First-principles data

When the reaction O-H* + Ru(dmbd)(CO)3 → O-Ru(CO)3(dmbd·H)* (Ru(dmbd)(CO)3 = tricarbonyl(2,3-dimethylbutadiene)ruthenium) at a full inhibitor layer of (dimethylamino)trimethylsilane (bound by SiMe3(NMe2) + H* → SiC3H9* + C2H7N; 2.8 per nm²) on amorphous SiO₂ with 4.1 OH/nm² (in-plane cell area 1.45 nm²) is calculated with r²SCAN+rVV10 (remark: one patch of a glass that a learned potential made; the slab has a lower form), the Bader charge of the reacting O atom at the transition state is -1.44 e, the Bader charge of the reacting H atom at the transition state is 0.46 e, the Bader charge of the reacting Ru atom at the transition state is 1.08 e and the Bader charge of the reacting C atom at the transition state is -0.35 e.